First-principles data

HSE06 run on monoclinic LiMn2O4 (lithium manganese oxide) (C2/m), (100) surface, top layer Li, then 2 O, from the bulk band edges finished: VBM depth below vacuum = 5.66 eV
r2SCAN run on AgAlSeS (I212121), (101) surface, ending in Ag over S, from the bulk band edges finished: VBM depth below vacuum = 5.95 eV
HSE06 run on monazite-type LaAsO4 (P21/c), (011) surface, ending in O over O and LaAs, from the bulk band edges finished: VBM depth below vacuum = 8.46 eV
HSE06 run on triclinic BiYCaSrO6(100) slab (P-1), top layer O, then O, O and Ca2YBi, from the bulk band edges finished: VBM depth below vacuum = 6.98 eV
r2SCAN run on monoclinic Cd2Ge2AsP3(11-1) slab (C2), top layer P, then CdGe, from the bulk band edges finished: VBM depth below vacuum = 5.18 eV
r2SCAN+rVV10 run on monoclinic PbSe2 (lead diselenide) (C2/m), (110) surface, top layer Se, then Pb, from the bulk band edges finished: VBM depth below vacuum = 5.26 eV
r2SCAN+rVV10 run on MgTe (P42/mnm), (110) surface, ending in half a plane of Mg2Te2 over Mg, from the bulk band edges finished: VBM depth below vacuum = 6.42 eV
HSE06 run on orthorhombic Sn2IF3(100) slab (Cmcm), top layer Sn2IF3, then Sn2IF3, from the bulk band edges finished: VBM depth below vacuum = 5.75 eV
HSE06 run on BaZn3(BO3)2F2 (P-3), (01-12) surface, ending in ZnO2F over O, from the bulk band edges finished: VBM depth below vacuum = 7.92 eV
r2SCAN+rVV10 run on Cd(H2PO3)2·H2O (P-1), (010) surface, ending in H over O, from the bulk band edges finished: VBM depth below vacuum = 7.84 eV
HSE06 run on tetragonal Ga3CuAs2Se2(001) slab (P-4m2), top layer half a plane of Cu, then Se, from the bulk band edges finished: VBM depth below vacuum = 5.24 eV
r2SCAN run on hexagonal LaInO3 (lanthanum indate) (P6_3cm), (10-10) surface, top layer O, then LaInO, O and LaInO3, from the bulk band edges finished: VBM depth below vacuum = 5.45 eV
HSE06 run on zinc-blende aluminum arsenide(100) slab (F-43m), top layer half a plane of Al, then As, from the bulk band edges finished: VBM depth below vacuum = 5.70 eV [measured: AlAs (F-43m): ionisation energy 6 eV]
r2SCAN run on orthorhombic Cu3PSe2S2(110) slab (Pmn2_1), top layer Cu, then Se, from the bulk band edges finished: VBM depth below vacuum = 4.78 eV
r2SCAN+U run on BiMnGeO5 (C2/c), (100) surface, ending in O over O and BiMnGeO, from the bulk band edges finished: VBM depth below vacuum = 6.48 eV
HSE06 run on monoclinic KPO3NH3 (monopotassium phosphoramidate) (P2_1/c), (010) surface, top layer 3 O, then PH3, from the bulk band edges finished: VBM depth below vacuum = 7.70 eV
HSE06 run on orthorhombic Sr3BCNCl2(201) slab (Pnma), top layer SrCl (out of Sr2CCl), then N, SrB, SrC (out of Sr2CCl) and CCl, from the bulk band edges finished: VBM depth below vacuum = 3.31 eV
HSE06 run on P (P-3m1), (0001) surface, ending in P over P, from the bulk band edges finished: VBM depth below vacuum = 5.32 eV
HSE06 run on monoclinic SnHgAg2Te2Se2(001) slab (C2), top layer half a plane of Hg, then Te, from the bulk band edges finished: VBM depth below vacuum = 5.45 eV
HSE06 run on monoclinic K3Zr(SO4)F5·H2O(021) slab (P2_1/c), top layer K, then H, from the bulk band edges finished: VBM depth below vacuum = 7.81 eV
r2SCAN+rVV10 run on MgCdTe2 (Pmn21), (100) surface, ending in MgCdTe2 over MgCdTe2, from the bulk band edges finished: VBM depth below vacuum = 5.74 eV
HSE06 run on orthorhombic Ba(OH)2·H2O(120) slab (Pmc2_1), top layer H, then H and Ba, from the bulk band edges finished: VBM depth below vacuum = 5.96 eV
r2SCAN run on Ba2SrTi3O9 (Cmm2), (010) surface, ending in half a plane of O over BaTiO, 2 O and SrTiO, from the bulk band edges finished: VBM depth below vacuum = 5.91 eV
HSE06 run on Sr2VO4Cl (Pbcm), (100) surface, ending in Cl over Sr, from the bulk band edges finished: VBM depth below vacuum = 7.66 eV
HSE06 run on monoclinic Fe2(SeO4)3 (iron(III) selenate) (P2_1/c), (001) surface, top layer O, then O and 2 O, from the bulk band edges finished: VBM depth below vacuum = 9.92 eV
HSE06 run on orthorhombic ordered Cd0.25Zn0.75O(100) slab (Pmn2_1), top layer CdZnO2, then O, from the bulk band edges finished: VBM depth below vacuum = 6.40 eV
r2SCAN+U run on tetragonal CoBa2F6(102) slab (I4/mmm), top layer half a plane of F, then Ba, from the bulk band edges finished: VBM depth below vacuum = 6.16 eV
r2SCAN run on GaAlTeO6 (P42nm), (110) surface, ending in 3 O over Ga2Al2Te2O6, from the bulk band edges finished: VBM depth below vacuum = 8.35 eV
HSE06 run on triclinic Ag2Co3P4O14(001) slab (P-1), top layer O, then Ag, from the bulk band edges finished: VBM depth below vacuum = 7.05 eV
r2SCAN+U run on monoclinic Ni5O8(110) slab (C2/m), top layer O, then Ni, from the bulk band edges finished: VBM depth below vacuum = 5.28 eV
HSE06 run on cubic Cu7YO12(100) slab (Im-3), top layer YCu3O4, then 2 O, from the bulk band edges finished: VBM depth below vacuum = 6.52 eV
r2SCAN run on rhombohedral RbSbF6 (rubidium hexafluoroantimonate) (R-3), (11-20) surface, top layer F, then F and F, from the bulk band edges finished: VBM depth below vacuum = 10.35 eV